Computed values

harmonic transition-state theory on r2SCAN+rVV10//rev-vdW-DF2 predicts that the reaction CHCCCCH* → CHCCC* + CH* on Mo(110) (remark: the same calculation in rev-vdW-DF2 missed its lab check on barriers) has a log10 of the forward rate constant in s⁻¹ at 200 °C of 8.1, a log10 of the forward rate constant in s⁻¹ at 300 °C of 9.0, a log10 of the forward rate constant in s⁻¹ at 400 °C of 9.7 and a log₁₀(k_−1/s⁻¹), reverse step, per site with θ = 1 for each reacting adsorbate, T = 300 °C of 1.1.